Computed values

DFT (r2SCAN) gives Ba2 O4 Ta1 (P4/mmm, No. 123) a net spin moment of 0.00 μ_B/atom.

r2SCAN+rVV10 gives Mg1 Pb4 S5 (R$\bar{3}$m, No. 166) a net spin moment of 0.00 μ_B/atom.

r2SCAN+rVV10 gives Cs2 Ni1 Sn2 Te9 Tl2 (Fmmm, No. 69) a net spin moment of 0.00 μ_B/atom.

DFT (r2SCAN) gives Cu1 Se3 Sn1 Y1 (R3m, No. 160) a net spin moment of 0.00 μ_B/atom.

DFT (r2SCAN) gives FeSi-type cobalt monosilicide a net spin moment of 0.00 μ_B/atom.

DFT (r2SCAN) gives Pd8Te (I4/mmm) a net spin moment of 0.00 μ_B/atom.

DFT (r2SCAN) predicts that Sc2HO (I41/amd) has a net spin moment of 0.00 μ_B/atom.

rev-vdW-DF2 predicts that Be1 C1 N2 (Cc, No. 9) has a net spin moment of 0.00 μ_B/atom.

DFT (r2SCAN) predicts that Pd3 Pt4 Ti1 (I4/mmm, No. 139) has a net spin moment of 0.00 μ_B/atom.

DFT (r2SCAN) gives Nd1 Pd1 Sb2 (P4/nmm, No. 129) (remark: 4f moments left out) a net spin moment of 0.00 μ_B/atom.

DFT (r2SCAN) predicts that Y2BeSi3 (P6/mmm) has a net spin moment of 0.00 μ_B/atom.

vdW-DF-cx predicts that Mo1 S2 Sn2 (P$\bar{6}$m2, No. 187) has a net spin moment of 0.00 μ_B/atom.

r2SCAN+rVV10 predicts that Ga2SbAs (Pna21) has a net spin moment of 0.00 μ_B/atom.

r2SCAN+rVV10 gives Se4 Zr3 (Cmmm, No. 65) a net spin moment of 0.00 μ_B/atom.

DFT (r2SCAN) gives C1 F6 Hf2 N2 (P4/mbm, No. 127) a net spin moment of 0.00 μ_B/atom.

DFT (r2SCAN) predicts that B5 Co3 Ru1 (Cm, No. 8) (remark: the magnetic order is undecided) has a net spin moment of 0.20 μ_B/atom.